| Formula | Symmetry | Theory | Offset of the lowest direct gap above the band gap computed with DD-r²SCANH [eV] |
|---|---|---|---|
| lanthanum dititanate | #36 | DD-r2SCANH with spin-orbit coupling | 0.15 |
| lithium ditungstate | #2 | DD-r2SCANH with spin-orbit coupling | 0.06 |
| Cd2ZnS3 | Imm2 | DD-r2SCANH with spin-orbit coupling | 0.00 |
| Ag$_3$PSe$_4$ | #31 | DD-r2SCANH with spin-orbit coupling | 0.16 |
| CaZnSi3O8 | P-1 | DD-r2SCANH with spin-orbit coupling | 0.00 |
| CuC2H4SI | P-1 | DD-r2SCANH with spin-orbit coupling | 0.00 |
| GeCN3H6I3 | P21/c | DD-r2SCANH with spin-orbit coupling | 0.06 |
| BCa$_3$O$_3$Sb | #194 | DD-r2SCANH with spin-orbit coupling | 0.42 |